First-principles data

CaMgPd₂ in Fm3̄m
functional: r2SCAN
solar absorptance αs (flat surface): 25 %
plasmonic figure of merit −ε′/ε″ at 633 nm: 0.97
spectral reflectance at 633 nm: 65 %
visible light transmittance of a film 10 nm thick: 47 %
reflectance difference between polarizations at 633 nm: 0 points
average interband ε2 from 800 to 2500 nm: 14.3

KCd₄As₃ in R3̄m
functional: r2SCAN with spin-orbit coupling
r2SCAN+SOC band gap: 0.00 eV
r2SCAN topological gap: 0.00 eV